Computed values

crystal, symmetry, case, method, remark, result
SiC, P63mc, "Al on Si's site at the C core of the basal 90° Shockley partial, 4H polytype, Burgers vector 1/3⟨1-100⟩, line along ⟨11-20⟩, glide plane (0001), core structure: glide set, with the double-period reconstruction, one defect per 12.3 Å of line", r2SCAN, this method missed its lab check in Si, "binding energy to the dislocation (positive if they attract, Fermi level 0.48 eV above the valence band) 0.49 eV; binding energy to the dislocation (positive if they attract, Fermi level 2.4 eV above the valence band) 0.49 eV"
a-InGaZnO (In:Ga:Zn = 10:1:1), -, "O atom (bonded to 2 In and 2 Zn; 3.44 Å from the defect) at an O vacancy holding two H (charge 0; as two H on metals; the missing O was bonded to 3 In and 1 Zn; nearest metals In at 2.1 Å, In at 2.2 Å, Zn at 2.3 Å, In at 3.1 Å and In at 3.2 Å)", r2SCAN, such values missed their lab check; a learned potential made the glass, quadrupole coupling C_Q of ¹⁷O 2.17 MHz; field-gradient asymmetry η 0.21
a-InGaZnO (In:Ga:Zn = 2:1:2), -, "Zn atom (bonded to 4 O; 3.04 Å from the defect) at interstitial H (charge +1; as a hydroxyl; nearest metals In at 2.6 Å, In at 2.7 Å, Zn at 2.7 Å, Zn at 2.8 Å and Zn at 3.0 Å)", HSE06 on r2SCAN geometries, such values missed their lab check; a learned potential made the glass, quadrupole coupling C_Q of ⁶⁷Zn -22.8 MHz
Gd substituting for Hf at the 180° domain wall on (100) in ferroelectric orthorhombic (Pca2_1) HfO2, -, "with the tetragonal pattern reversed and the polar layers in register, charge -1, defect at (0, 0, 0) of the non-polar parent's cell, one defect per 51 Å² of wall", PBEsol on r2SCAN+rVV10 geometries, "not checked against measurements; uncorrected for its images' field, which can attract the wall", binding energy to the wall (positive if they attract) 0.191 eV; size of its energy difference between the two domains 0.003 eV
gaseous CH2FCH2⁺, -, "singlet, rearranged, cation of: 2-fluoroethyl radical", ωB97X-D3(BJ), -, C-C distance 1.430 Å; shortest C-H distance 1.088 Å; shortest C-F distance 1.253 Å
adsorbed Ti monomer on clean W2N(001) in the tetragonal β-Mo2N-type phase, -, -, rev-vdW-DF2, "the surface is metastable, as it has a lower form", distance to the nearest W atom (at the easiest hop's saddle) 2.42 Å; height above the clean surface's outermost atom (at the easiest hop's saddle) 1.60 Å; Bader charge (at the easiest hop's saddle) 0.75 e; magnitude of its Hirshfeld spin moment (at the easiest hop's saddle) 0.00 μB
ZrBe2, P6/mmm, geometry optimized at the r²SCAN level, HSE06 + Boltzmann transport with a constant mean free path, the same calculation in r2SCAN missed its lab check; the lattice has imaginary phonons at 295 K in one or more functionals, ordinary weak-field Hall coefficient at 295 K (negative if electron-like) (field along a) 0.536 ×10⁻¹⁰ m³/C; ordinary weak-field Hall coefficient at 295 K (negative if electron-like) (field along c) 3.42 ×10⁻¹⁰ m³/C; ordinary weak-field Hall coefficient at 295 K (negative if electron-like) (averaged over directions) 1.50 ×10⁻¹⁰ m³/C
amorphous In-Zn-O with In:Zn = 1:3, -, "In atom (bonded to 4 O; to 5 O without the defect; 2.45 Å from the defect) at an O vacancy holding one H (charge +1; as H on metal; the missing O was bonded to 2 In and 2 Zn; nearest metals Zn at 1.8 Å, Zn at 2.3 Å, In at 2.5 Å, In at 2.6 Å and Zn at 2.8 Å)", r2SCAN, "not checked against measurements; a learned potential made the glass; without the cell's charged background, about 0.2 eV higher per unit of positive charge; with the core hole its sign may differ", initial-state In 1s binding-energy shift (relative to its element's mean in the defect-free film) 0.12 eV; initial-state In 1s binding-energy shift (relative to the same atom without the defect) 0.24 eV
a 5-atom Co cluster on monolayer h-BN, -, unreacted with the surface, r2SCAN+rVV10, "this method missed its lab check; the flat form may be barely stable, or a saddle; the flat form isn't level", energy of the heaped or upright form less the flat-lying form -0.82 eV
Ge dangling bond (backed by three O) with P in place of the Ge near the interface of nitrided GeO2 on Ge(001), -, at a depth of 5.1 Å in amorphous GeO2 from interface 1, r2SCAN, one site in one model; shallow levels aren't counted, stable charge across the gap of Ge 0.00 e
Ti(0001) with 0.8 Cl per nm² on its terrace, -, "etch step *Ti + *Cl → TiCl(g) (the Ti is an adatom, and takes Cl from the terrace), 1.19 nm² cell", transition-state theory on RPBE//r2SCAN+rVV10, not checked against measurements; its electronic state is in doubt; r2SCAN+rVV10's magnetism here may be an artefact; the products lie above the transition state; the saddle may be that of another motion, log10 of the rate constant of crossing the barrier in s⁻¹ (25 °C) 9.4; log10 of the rate constant of crossing the barrier in s⁻¹ (250 °C) 10.7; log10 of the rate constant of crossing the barrier in s⁻¹ (600 °C) 11.4
Ru, P63/mmc, under [2-1-10] uniaxial compressive stress, RPBE, not checked against measurements; in r2SCAN an instability sets in before the peak, ideal compressive strength (first peak of the true stress) 110.7 GPa; engineering compressive strain at the peak stress 15.3 %
"chlorine-modified β-Si3N4(10-10), obtained from the clean surface by replacing 0.8 N/nm² with 3 Cl apiece", -, surface unit cell of 1.32 nm², r2SCAN+rVV10, "a rebuilt layer, which a real surface needn't reach", highest occupied level of the slab's upper half (relative to vacuum) -6.42 eV; lowest unoccupied level of the slab's upper half (relative to vacuum) -3.03 eV
the third intermediate in the aqueous cleavage of the Si-N bond of SiH2(NH2)-NHSiH3 (a cluster model of hydrogen-rich nitride or polysilazane) by acid hydrolysis with H3O⁺, -, "3 further explicit waters, etchant at 1 mol/L, associative path; at this point: adduct", B3LYP-D4/C-PCM, -, Si-N distance (bond to the leaving group) 2.015 Å; Si-O distance (new bond) 1.656 Å; angle between the new bond and the bond to the leaving group 87 degrees
SiCl3F* → SiCl3* + F* on the Si-terminated CoSi2(111) surface, -, -, harmonic transition-state theory on RPBE//rev-vdW-DF2, "the reactant is unbound in this method, so this means little", log10 of the forward rate constant in s⁻¹ (200 °C) -3.6; log10 of the forward rate constant in s⁻¹ (300 °C) -0.8; log10 of the forward rate constant in s⁻¹ (400 °C) 1.1
a-InGaZnO (In:Ga:Zn = 5:1:6), -, "O atom (bonded to 4 Zn at 1.89 to 2.03 Å) (the lower in coupling of 2 such), no defects, quench #2", r2SCAN with semicore states, such values missed their lab check; a learned potential made the glass, quadrupole coupling C_Q of ¹⁷O -1.06 MHz
"the aqueous conversion of [Y(OH)3(H2O)4] (capped octahedral, singlet) to [Y(OH)3(H2O)3] (octahedral, singlet)", -, balanced by liquid water, PBE0-D3(BJ)/SMD//B3LYP-D4 with no outer waters, not checked against measurements, standard Gibbs energy change at 25 °C -19.6 kJ/mol
elementary step PF* → F* + P* on the Si-terminated (011) facet of IrSi (indexed in the cell with b < a < c), -, -, harmonic transition-state theory on rev-vdW-DF2, this method missed its lab check on barriers, "log10 of the forward rate constant in s⁻¹ (200 °C) 10.8; log10 of the forward rate constant in s⁻¹ (300 °C) 11.1; log10 of the forward rate constant in s⁻¹ (400 °C) 11.3; log10 of the backward rate constant in s⁻¹ (300 °C, per site at unit coverages) 3.5"
amorphous In-Ga-O with In:Ga = 1:5, -, "In atom (neighbours O at 2.10, 2.10, 2.15, 2.24, 2.25 and 2.32 Å; nearest metal Ga at 2.92 Å; 4.6 Å from the defect) at interstitial H (charge 0; as H on metal; nearest metals Ga at 2.2 Å, In at 2.8 Å, Ga at 2.8 Å, Ga at 3.0 Å and Ga at 3.1 Å)", HSE06 on r2SCAN geometries, a learned potential made the glass; the structure isn't a minimum in HSE06; this method's Ga and In couplings were 30 to 70% too small in two measured radicals; the isotropic part lacks core polarization; this form is never the stable one in HSE06, isotropic ¹¹⁵In hyperfine coupling 29.1 MHz; principal ¹¹⁵In hyperfine value (smallest in size) 27.1 MHz; principal ¹¹⁵In hyperfine value (middle in size) 27.2 MHz; principal ¹¹⁵In hyperfine value (largest in size) 33.0 MHz
amorphous SiO2 with a free OH density of 1.4 nm⁻², -, "etch step (*O)3SiF + HF(g) + H2O(g) → (*O)2SiF2 + *OH + H2O(g) (HF breaking the Si-O back bond, with H2O as the proton's relay), fourfold-coordinated Si, initially 1.58 Å from F and 1.62/1.64/1.66 Å from its O neighbors, 1.66 Å bond dissociates, 1.45 nm² simulation cell", HSE06-D3(BJ)//r2SCAN+rVV10, "r2SCAN+rVV10 missed its lab check on barriers; one patch of a glass that a learned potential made; one site of one small amorphous model; the surface is metastable, as it has a lower form", transition-state energy (relative to the separated reactants) -0.56 eV; reverse barrier (from the adsorbed products) 1.80 eV
substitutional F on the O site in amorphous In-Ga-O (In:Ga = 1:2), -, "averaged across sites, EF at the CBM, relative to half the F2 and half the O2 energies", HSE06, "a learned potential made the glass; not checked against measurements; some sites trap no further electrons; some of its traps are shallow in r2SCAN, and may ionise in a larger cell", formation energy (charge -1) 0.55 eV
wurtzite GaN, P63mc, "P incorporated on the Ga sublattice, +2 charge state, excluding phonon scattering by free carriers, isotropic average", PBEsol (partly with r2SCAN force constants) + T-matrix and Boltzmann transport, the same calculation in r2SCAN missed its lab check on dopants that give free carriers; the defect's scattering is probably a little low, threshold defect concentration (lowering the lattice thermal conductivity at 300 K by 10%) 9.6e+18 cm⁻³; threshold defect concentration (lowering the lattice thermal conductivity at 300 K by 50%) 2.4e+20 cm⁻³
"P42/nmc-phase Hf0.5Zr0.5O2 whose cation sites are 3.12% Mg and whose O sites are 1.56% vacant, the vacancies compensating the dopant", -, "epitaxially strained to the (111) plane of the polar phase at -1% biaxial strain, in its own lowest-energy orientation, single Zr16Hf15MgO63 SQS", r2SCAN, "the same calculation in r2SCAN+rVV10 missed its lab check; the tetragonal cell is distorted, and is tetragonal only on average", energy relative to the polar Pca21 film 33.9 meV per formula unit
the aqueous oxidation of the Si-H bond of Si(SiH3)(PH2)(OH)-H (a cluster model of silicon with phosphorus) by H2O2, -, "3 further explicit waters, etchant at 1 mol/L, multistep oxidation", DLPNO-CCSD(T)/CBS//B3LYP-D4 plus ωB97M-V/SMD solvation, this method missed its lab check, "Gibbs energy of the reactant complex relative to the separated reactants (25 °C) 27.9 kJ/mol; Gibbs energy of the intermediate relative to the separated reactants (adduct, 25 °C) 86.9 kJ/mol; Gibbs energy of the second transition state relative to the separated reactants (H-O forms, Si-H breaks, O-O breaks and H transfer, 25 °C) 119.3 kJ/mol; Gibbs energy of the product complex relative to the separated reactants (25 °C) -432.3 kJ/mol"
180° domain wall on the (11-20) plane in wurtzite Al0.333Sc0.333Ga0.333N, -, "armchair domain wall, single random-alloy snapshot (240 sites)", r2SCAN on r2SCAN+rVV10 geometries, not checked against measurements, "wall energy 207 mJ/m²; mean barrier for the wall to move one step, held flat 200 mJ/m²"
hydroxylated α-Al2O3(0001) (15.3 bridging OH per nm²) with adsorbed CrO2Cl2, -, 0.73 intact molecules per nm², HSE06-D3//r2SCAN+rVV10, "not checked against measurements; the gap nearly closes, so it's sensitive to the cell and method", adsorption energy (negative if bound) -0.57 eV
"In-site-doped InGaZnO4 (R3m, Al/(Al + In) = 6.25 at.%, N_Al = 7.7×10²⁰ cm⁻³)", -, "crystalline, Ga and Zn in distinct layers, ordered neutral dopants, lattice constants fixed at pristine r2SCAN values, SOC neglected", TASK on r2SCAN geometries, the same calculation in HSE06 missed its lab check, calculated change in the band gap on doping (between the host-like band edges) 0.002 eV
the gas-phase dissociative electron attachment e⁻ + SiHClBr2 → SiHBr2 + Cl⁻, -, -, PBE0-D3(BJ)//ωB97X-D3(BJ), not checked against measurements, thermochemical threshold energy at 0 K 0.98 eV
Sc-doped polar orthorhombic Hf0.5Zr0.5O2 (Pca2₁) with Sc on 6.25% of cation sites and charge-compensating vacancies on 1.56% of O sites, -, "(001) film with εxx = εyy = +3% in the film plane, one quasirandom Hf15Zr15Sc2O63 supercell, monodomain, index 1 for the long axis, index 3 for the polarization direction relative to fluorite", LDA, not checked against measurements, piezoelectric constant e33 -2.28 C/m²; piezoelectric constant e31 -2.72 C/m²; piezoelectric constant e32 -1.86 C/m²; piezoelectric constant e15 -0.56 C/m²; piezoelectric constant e24 0.46 C/m²
H_i in a-In-Ga-Zn-O (In:Ga:Zn = 1:3:6), -, 154-atom model no. 4, r2SCAN, a learned potential made the glass; not checked against measurements; the RPA puts such levels lower in energy, "transition level below conduction band (+1/-1, between each charge's most stable site, counting only the hydride at -1) -0.41 eV"
clean W(110) surface, -, "reaction Ru(tmm)(CO)3 → C7H5O3Ru* + H* (by C-H scission; Ru(tmm)(CO)3 = tricarbonyl(trimethylenemethane)ruthenium) at a full inhibitor layer of ethanol (bound by EtOH → C2H5O* + ½ H2; 6.7 per nm²), less one molecule per cell,, 1.48 nm² surface unit cell", optB88-vdW//r2SCAN+rVV10, "not checked against measurements; other bonds change too; the inhibitors move aside, over an unknown barrier; the reference layer relaxed to a lower form", "transition-state energy (relative to the separated reactants) 0.63 eV; activation barrier (from the adsorbed state) 1.04 eV; shift of the transition-state energy by the inhibitor (inhibited less uninhibited surface, each at its best site) 5.21 eV; reaction energy (from the separated reactants to the adsorbed products) 0.28 eV"
individual Ag atom on a free-standing 1H-WSe2 membrane with a hole of one W atom and the six Se atoms bonded to it, -, -, r2SCAN+rVV10, this method missed its lab check; the empty opening is metastable, "binding energy (at its deepest site, against the free atom, positive if bound) 4.44 eV; energy relative to bulk Ag (at its deepest site) -1.27 eV; energy relative to an adatom on the pristine sheet (at its deepest site) -3.73 eV"